First-principles data

According to rev-vdW-DF2, Ru(0001) with adsorbed CCH2CH2CCCH2CHC has a shortest interfacial C–Ru bond, adsorbate C to surface Ru of 1.96 Å and a longest intra-adsorbate C-C bond length of 1.54 Å.
At the rev-vdW-DF2 level, clean RuAl(110) with adsorbed HCHO (molecularly adsorbed at 1.00 per nm²) shows a closest bonding distance of adsorbate C to surface Ru of 2.15 Å.